formula; symmetry; system; functional; remark; result
cubic ordered CoGa0.5Al0.5(111); Fm-3m, No. 225; terminated by a half layer of Al over Co; r²SCAN; -; isotropic part of the surface stress tensor (positive for tension) 1.5 N/m
L21 InAu2Pr(110); -; terminated by InAu2Pr over InAu2Pr; r²SCAN; -; E_vac − E_F 3.5 eV
triclinic C6H18HgMnN4Sb2Se5; P-1, No. 2; -; HSE; -; computed monolayer band gap 2.08 eV
Li5In4; P-3m1; (0001) surface, ending in Li over In; r²SCAN; -; E_vac − E_F 2.9 eV
tetragonal AgLaOTe; P4/nmm, No. 129; magnesium replacing lanthanum, Δμ at the growth limit of lowest defect ΔH_f; r2SCAN with HSE06 band edges; -; E_form (E_F at midgap) 0.62 eV
wurtzite aluminum nitride; P63mc, No. 186; titanium replacing aluminum paired with silicon replacing aluminum; r²SCAN; at or just beyond a band edge in HSE06; charge-state transition level (-/2-) referenced to the VBM 5.11 eV
SrPtCuSb2; P4/nmm; random alloy; r²SCAN; The cell didn't keep the structure that is given, since the atoms of one kind of site moved 0.24 Å together, so its values are those of a distorted form; formation energy -0.7 eV/atom
tetragonal Mg4TeSe2S; P-4m2, No. 115; lithium replacing magnesium, on the 2g position, fractional coordinates 0, 0.5, 0.15; DD-RSH-CAM; further charges may be stable; "charge-state transition level (0/-) referenced to the VBM 1.13 eV; charge-state transition level (0/-) under the CBM 2.50 eV"